At the HSE06 level, AgF2H (P63/mmc) (+4.5% shear strain between [1-100] and [0001]) shows a computed minimum direct energy gap of 3.596 eV.
At the HSE06 level, ordered Cs$_{0.5}$RbNa$_{1.5}$As (R-3m, No. 166) shows a computed minimum direct energy gap of 0.745 eV.
At the AFQMC level, Al1 Ga1 S4 Zn1 (I-4, No. 82) shows a cohesive energy E$_{c}$ of 3.939 eV per atom.
According to PBEsol, F1 Pd1 Se2 (C222$_{1}$, No. 20) (uniaxial strain ε = +2% along [100]) has an average volume per atom of 18.6 Å³/atom.
According to HSE06, Ag2 Au4 Y1 (I4/mmm, No. 139) has an average volume per atom of 19.5 Å³/atom.
According to LDA, Ti2InAl3 (Cmmm) has an average volume per atom of 16.1 Å³/atom.
According to PBEsol, ordered Mg$_{0.5}$Hg$_{0.25}$Zn$_{0.25}$S (I-42m, No. 121) has a mean clamped-ion dielectric constant of 5.703, a static refractive index n(0) averaged over directions of 2.388 and a birefringence (n$_{e}$ − n$_{o}$) of -0.091.
According to LDA, C1 Sn1 Y2 (R-3m, No. 166) has a heat of formation of -0.59 eV per atom.
According to LDA, rhombohedral graphite (C) (R-3m, No. 166) (uniaxial strain ε = +1% along [11-20]) (remark: without LO-TO splitting) has an ω$_{max}$(Γ) of 1575 1/cm. When unstrained C (diamond, Fd-3m) is measured, the highest zone-centre phonon is 1332 cm⁻¹ (single crystal, Raman).
According to PBEsol, Ag2 O4 Rb2 Th1 (C2/m, No. 12) has a mean clamped-ion dielectric constant of 4.445 and a static refractive index n(0) averaged over directions of 2.108.
At the LDA level, Nb4W2Mo3 (P-3m1) shows an average DOS within approximately ±0.2 eV of the Fermi level of 0.520 states/eV per atom.
At the MS1 level, Al2 In1 La1 N4 (I-4, No. 82) (remark: doubtful) shows a harmonic mean of the directional hole effective masses of 2.022 m_e.
At the DD-r2SCANH level, Al1 I4 Li1 (I-4, No. 82) shows a computed minimum direct energy gap of 6.079 eV.
At the vdW-DF2 level, In1 Ir2 Y2 (Immm, No. 71) shows an average volume per atom of 23.4 Å³/atom.
According to TASK, Al1 B1 Ga2 Sb4 (P-42m, No. 111) has a computed band-gap energy of 0.47 eV.
According to LDA, Ti2Sn (I4/mmm) has an average DOS within approximately ±0.2 eV of the Fermi level of 1.008 states/eV per atom and a mean magnitude of the group velocity on the Fermi surface of 1.961 10⁵ m/s.
At the r2SCAN level, Ba2 O6 S1 Sr1 (Fm-3m, No. 225) shows a conduction-band effective mass of 0.53 m_e.
At the LDA level, InGaAl3N5 (R3m) (remark: doubtful: it includes the strain energy of another functional's geometry) shows a heat of formation of -1.16 eV per atom.
At the HSE06+BSE level, LaSH (P-6m2) shows a n(589 nm) with excitonic effects of 2.822.
According to PET-OMat-S (machine-learned potential), Cl2 I1 Na1 (R-3m, No. 166) has an average volume per atom of 32.8 Å³/atom.
At the r2SCAN+D3(BJ) level, LiLa2AuO2Te2 (P-4m2) (+1.5% biaxial strain in the (001) plane) shows a static dielectric constant ε$_{0}$ of 20.8.
According to PBEsol, Ca6 F1 N1 Pb1 Sn1 (F-43m, No. 216) has an average volume per atom of 23.0 Å³/atom.
According to PBEsol+DMFT, ordered Hf$_{0.5}$Ti$_{0.5}$Zn (Fm-3m, No. 225) has a maximum long-time d-shell magnetic moment in the paramagnetic phase of 0.212 Bohr magnetons, a max. d-shell μ$_{inst}$ of 1.725 Bohr magnetons and a mass enhancement m*/m of 1.189.
According to r2SCAN+SOC, C1 Cu1 Ir1 Y2 (P4/mmm, No. 123) (in the Y$_{2}$IrAuC lattice) has a computed band-gap energy of 0.00 eV.